crystal & space group & functional & remark & highest Γ-point phonon frequency [cm-1] \\
\hline
trigonal Sn$_2$ZrS$_5$Se & #156 & HSE06+D3(BJ) & without LO-TO splitting & 370 \\
monoclinic CoFe$_2$Au$_6$Zr$_3$ & #12 & DFT-PBEsol & without LO-TO splitting & 219 \\